DFT results

Task: estimate the PBEsol (partly with r2SCAN force constants) + T-matrix and Boltzmann transport result for a C atom occupying a Te lattice site in ZnTe (charge -2, no free-carrier scattering, 1e20 defects/cm³) (remark: the same calculation in r2SCAN missed its lab check on dopants that give free carriers; the defect's scattering is probably a little low).
Answer: suppression of the phonon thermal conductivity at 300 K 36 % and extra thermal resistivity at T = 300 K 27 m K/kW